According to r2SCAN, a Zn atom (bonded to 4 O; 3.07 Å from the defect) at an O vacancy holding one H (charge -1; as H on metal; the missing O was bonded to 1 In and 3 Zn; nearest metals Zn at 1.9 Å, Zn at 2.0 Å, Zn at 2.1 Å, In at 2.2 Å and Zn at 3.1 Å) in amorphous In-Zn oxide (In:Zn = 1:3) (remark: such values missed their lab check; a learned potential made the glass; it may ionize in a larger cell; metals trap two of the electrons, and in HSE06 such forms are almost never as stable as charge +1) has an electric quadrupole interaction constant C_Q(⁶⁷Zn) of 10.9 MHz and a quadrupolar asymmetry parameter ηQ of 0.86.
At the r2SCAN level, a Zn atom (bonded to 5 O; 2.87 Å from the defect) at an O vacancy holding two H (charge +2; as one H on metal and a hydroxyl; the missing O was bonded to 2 Ga and 1 Zn; nearest metals Ga at 1.6 Å, Zn at 2.7 Å, Ga at 2.8 Å, Ga at 2.8 Å and Ga at 3.1 Å) in non-crystalline In–Ga–Zn oxide with [In]:[Ga]:[Zn] = 1:2:1 (remark: such values missed their lab check; a learned potential made the glass) shows an electric quadrupole interaction constant C_Q(⁶⁷Zn) of -26.6 MHz and a quadrupolar asymmetry parameter ηQ of 0.39.
At the HSE06 on r²SCAN geometries level, a Zn atom (neighbours O at 1.97, 1.98, 2.07, 2.23 and 2.29 Å; nearest metal Zn at 2.88 Å; 2.5 Å from the defect) at interstitial H (charge +1; as a hydroxyl; nearest metals Zn at 2.3 Å, Zn at 2.4 Å, Zn at 2.5 Å, Ga at 2.8 Å and Zn at 2.8 Å) in non-crystalline In–Ga–Zn oxide with [In]:[Ga]:[Zn] = 1:3:6 (remark: such values missed their lab check; a learned potential made the glass) shows an electric quadrupole interaction constant C_Q(⁶⁷Zn) of -27.0 MHz and a quadrupolar asymmetry parameter ηQ of 0.15.
At the LAK on r²SCAN geometries level, a Zn atom (bonded to 4 O at 1.98 to 2.05 Å) in a-Ga-Zn-O (cation ratio Ga:Zn = 1:5) (quenched, defect-free, sample ID 7) (remark: such values missed their lab check; a learned potential made the glass) shows an electric quadrupole interaction constant C_Q(⁶⁷Zn) of -16.6 MHz.
At the HSE06 on r²SCAN geometries level, a Zn atom (bonded to 3 O; 3.27 Å from the defect) at interstitial H (charge +1; as a hydroxyl; nearest metals Ga at 2.4 Å, Zn at 2.6 Å, Zn at 2.7 Å, In at 2.7 Å and Ga at 3.0 Å) in non-crystalline In–Ga–Zn oxide with [In]:[Ga]:[Zn] = 2:1:3 (remark: such values missed their lab check; a learned potential made the glass; the sign means little, as η is near 1) shows an electric quadrupole interaction constant C_Q(⁶⁷Zn) of -48.3 MHz.
According to HSE06 on r²SCAN geometries, a Zn atom (bonded to 5 O; to 4 O without the defect; 2.57 Å from the defect) at interstitial H (charge +1; as a hydroxyl; nearest metals Zn at 2.2 Å, Zn at 2.4 Å, Zn at 2.6 Å, Zn at 2.7 Å and In at 2.8 Å) in amorphous In-Zn oxide (In:Zn = 1:5) (remark: such values missed their lab check; a learned potential made the glass) has an electric quadrupole interaction constant C_Q(⁶⁷Zn) of -16.4 MHz.
At the HSE06 on r²SCAN geometries level, a Zn atom (bonded to 4 O; to 5 O without the defect; 2.28 Å from the defect) at an O vacancy (charge +2; the missing O was bonded to 1 Ga and 3 Zn; nearest metals Zn at 2.1 Å, Zn at 2.3 Å, Zn at 2.5 Å, Ga at 3.1 Å and Zn at 3.3 Å) in a-Ga-Zn-O (cation ratio Ga:Zn = 1:2) (remark: such values missed their lab check; a learned potential made the glass; includes a lasting rearrangement of the glass) shows an electric quadrupole interaction constant C_Q(⁶⁷Zn) of 18.4 MHz.
According to r2SCAN, a Zn atom (bonded to 4 O; 3.47 Å from the defect) at interstitial H (charge +1; as a hydroxyl; nearest metals Ga at 2.4 Å, Ga at 2.5 Å, Zn at 2.5 Å, Ga at 2.6 Å and Ga at 3.4 Å) in a-Ga-Zn-O (cation ratio Ga:Zn = 2:1) (remark: such values missed their lab check; a learned potential made the glass; includes a lasting rearrangement of the glass; the sign means little, as η is near 1) has an electric quadrupole interaction constant C_Q(⁶⁷Zn) of -25.6 MHz and a quadrupolar asymmetry parameter ηQ of 0.92.
According to HSE06 on r²SCAN geometries, a Zn atom (bonded to 4 O; to 5 O without the defect; 1.95 Å from the defect) at an O vacancy (charge 0; the missing O was bonded to 2 Ga and 1 Zn; nearest metals Ga at 1.5 Å, Ga at 1.5 Å, Zn at 2.0 Å, Ga at 2.9 Å and Zn at 3.5 Å) in amorphous In-Ga-Zn oxide (In:Ga:Zn = 1:3:2) (remark: such values missed their lab check; a learned potential made the glass) has an electric quadrupole interaction constant C_Q(⁶⁷Zn) of 35.5 MHz.
At the LAK on r²SCAN geometries level, a Zn atom (bonded to 4 O at 1.91 to 2.22 Å) in a-In-Zn-O (cation ratio In:Zn = 2:1) (quenched, defect-free, sample ID 3) (remark: such values missed their lab check; a learned potential made the glass) shows an electric quadrupole interaction constant C_Q(⁶⁷Zn) of 31.5 MHz.
According to HSE06 on r²SCAN geometries, a Zn atom (bonded to 4 O; 3.01 Å from the defect) at an O vacancy holding two H (charge 0; as two H on metals; the missing O was bonded to 2 Ga and 1 Zn; nearest metals Ga at 1.7 Å, Ga at 2.0 Å, Zn at 2.4 Å, Zn at 3.0 Å and Zn at 3.3 Å) in amorphous Ga-Zn oxide (Ga:Zn = 1:1) (remark: such values missed their lab check; a learned potential made the glass) has an electric quadrupole interaction constant C_Q(⁶⁷Zn) of 19.6 MHz.
According to HSE06 on r²SCAN geometries, a Zn atom (bonded to 4 O; 3.38 Å from the defect) at an O vacancy holding one H (charge -1; as H on metal; the missing O was bonded to 3 In and 1 Ga; nearest metals In at 2.2 Å, In at 2.6 Å, Ga at 2.7 Å, In at 2.8 Å and In at 3.3 Å) in amorphous In-Ga-Zn oxide (In:Ga:Zn = 5:1:6) (remark: such values missed their lab check; a learned potential made the glass; it may ionize in a larger cell; metals trap two of the electrons, and in HSE06 such forms are almost never as stable as charge +1) has an electric quadrupole interaction constant C_Q(⁶⁷Zn) of 19.4 MHz.
At the LAK on r²SCAN geometries level, a Zn atom (bonded to 4 O at 1.91 to 2.03 Å) in a-In-Zn-O (cation ratio In:Zn = 1:2) (quenched, defect-free, sample ID 5) (remark: such values missed their lab check; a learned potential made the glass) shows an electric quadrupole interaction constant C_Q(⁶⁷Zn) of -19.0 MHz.
According to LAK on r²SCAN geometries, a Zn atom (neighbours O at 2.00, 2.06, 2.08, 2.15 and 2.15 Å; nearest metal Zn at 3.04 Å; 2.56 Å from the defect) at interstitial H (charge +1; as a hydroxyl; nearest metals In at 2.4 Å, In at 2.4 Å, Ga at 2.4 Å, Zn at 2.6 Å and Zn at 3.2 Å) in non-crystalline In–Ga–Zn oxide with [In]:[Ga]:[Zn] = 3:1:2 (remark: such values missed their lab check; a learned potential made the glass) has an electric quadrupole interaction constant C_Q(⁶⁷Zn) of -8.2 MHz and a quadrupolar asymmetry parameter ηQ of 0.64.
According to r2SCAN, a Zn atom (bonded to 4 O and 1 H; to 4 O without the defect; 1.75 Å from the defect) at an O vacancy holding one H (charge -1; as H on metal; the missing O was bonded to 1 Ga and 2 Zn; nearest metals Zn at 1.6 Å, Ga at 1.7 Å, Zn at 2.1 Å, Zn at 3.2 Å and Ga at 3.3 Å) in non-crystalline In–Ga–Zn oxide with [In]:[Ga]:[Zn] = 1:1:2 (remark: such values missed their lab check; a learned potential made the glass; it may ionize in a larger cell; metals trap two of the electrons, and in HSE06 such forms are almost never as stable as charge +1) has an electric quadrupole interaction constant C_Q(⁶⁷Zn) of -8.1 MHz and a quadrupolar asymmetry parameter ηQ of 0.85.
At the LAK on r²SCAN geometries level, a Zn atom (with a share of the trapped electrons; neighbours O at 1.92, 1.93 and 1.98 Å; nearest metal Ga at 2.32 Å; 4.32 Å from the defect) at interstitial H (charge -1; as a hydroxyl; nearest metals In at 2.6 Å, Ga at 2.8 Å, In at 2.9 Å, Ga at 3.0 Å and In at 3.1 Å) in amorphous In-Ga-Zn oxide (In:Ga:Zn = 2:3:1) (remark: such values missed their lab check; a learned potential made the glass; metals trap two of the electrons, and in HSE06 such forms are almost never as stable as charge +1; includes a lasting rearrangement of the glass; the sign means little, as η is near 1) shows an electric quadrupole interaction constant C_Q(⁶⁷Zn) of 9.2 MHz and a quadrupolar asymmetry parameter ηQ of 0.94.